Simulation summary

Task: estimate the r²SCAN+rVV10 result for a slab model of the tetragonal Hf0.5Zr0.5O2 (101) surface (P42/nmc, free-standing, 5 cation layers) (orientation given in the axes of a 3.6 × 3.6 × 5.2 Å cell, Hf planes alternating with Zr planes, 1 NH3 per surface, in-plane cell area 45 Å²) (remark: not checked against measurements; it may have no barrier to the lower form; sensitive to the arrangement of H; only metastable).
Answer: mean bond length of O bound to 4 cations (at the face with the higher vacuum level) 2.23 Å and mean Bader charge of O bound to 4 cations (at the face with the higher vacuum level) -1.34 e